{"compound": "NbWS₃Te", "space_group": "P3m1", "system": "1 + 1 superlattice", "method": "r2SCAN meta-GGA", "remark": "doubtful", "DOS near EF (about ±0.4 eV) [states/eV per atom]": 0.499}
{"compound": "Ta2NbC3", "space_group": "P-62m", "method": "GGA-PBEsol", "DOS near EF (about ±0.4 eV) [states/eV per atom]": 0.740}